At the r2SCAN level, near-interfacial V_O defect with one H atom added, a-La2O3 on a-SiO2 (0.3 Å from interface 1 on the amorphous SiO2 side) (remark: one site in one model; the passivant doesn't stay bonded at the defect; includes a wider rearrangement of the stack; an unsure charge correction; its depth differs with its charge; not checked against measurements) shows an E_b(H) referenced to H interstitial 3.5 Å inside a-SiO2, bound > 0, E_F = E_V of a-La2O3 of -0.36 eV.